Calculated properties

compound & space group & method & result \\
\hline
Fe2 Mn1 O24 P6 Ti3 & P1, triclinic & r²SCAN+U shifted to the HSE06 gap & refractive index at 589 nm (at 60° from b) 1.89; refractive index at 589 nm (at 54° from c) 1.91; refractive index at 589 nm (at 28° from a) 1.94 \\
Ga7 La3 Ni4 & C2/m, monoclinic & r2SCAN & mean Bader charge (La) 1.41 e; mean Bader charge (Ni) -0.67 e; mean Bader charge (Ga) -0.22 e \\
Br12 Mn1 Tb7 & R-3, rhombohedral & r²SCAN+rVV10 & electrons per atom (filled shells, Tb 5d) 1.9; band centre from the valence band top (filled shells, Tb 5d) -2.94 eV; electrons per atom (filled shells, Mn 3d) 5.5; band centre from the valence band top (filled shells, Mn 3d) -2.49 eV; electrons per atom (filled shells, Br 4p) 5.3; band centre from the valence band top (filled shells, Br 4p) -5.21 eV \\
In1 Se4 Y5 & I4/m, tetragonal & r²SCAN+rVV10 & band centre from the Fermi level (filled shells, Se 4p) -4.98 eV \\
Sc6SnSb2Se3 & C2/m & r2SCAN & permittivity at 633 nm (ε1) 4.9; permittivity at 633 nm (ε2) 13 \\
Ba1 F5 Mo1 & C2/c, monoclinic & r²SCAN+U & mean Bader basin volume (Ba) 25.4 Å³; mean Bader basin volume (Mo) 13.3 Å³; mean Bader basin volume (F) 17.2 Å³ \\
Zr5Ge3O & P63/mcm & r2SCAN & states at the Fermi level 0.46 per eV per atom \\
Si2 Sn1 Sr5 & I4/mcm, tetragonal & r2SCAN & mean Bader charge (Sr) 1.28 e; mean Bader charge (Sn) -2.58 e; mean Bader charge (Si) -1.92 e \\
As1 Ir2 La6 Se3 & C2/m, monoclinic & r²SCAN+rVV10 & interband ε2 (0.5 eV) 33; interband ε2 (0.75 eV) 25; interband ε2 (1 eV) 10; interband ε2 (1.25 eV) 4.9; interband ε2 (1.5 eV) 3.6; interband ε2 (2 eV) 3.4 \\
Ti2 V1 W1 & F-43m, cubic & r2SCAN & interband ε2 (3 eV) 17; interband ε2 (5 eV) 13 \\
Al1 B2 Hf2 Rh5 & P4/mbm, tetragonal & r2SCAN & colour CIELAB (L*) 75; colour CIELAB (a*) 0.00; colour CIELAB (b*) 5; colour CIELAB (C*) 5 \\
GdRhPt & Imma & r2SCAN & sizes of spin moments (with spin-orbit coupling, Gd) 7.11 μB; net spin moment (with spin-orbit coupling) 7.18 μB per formula unit \\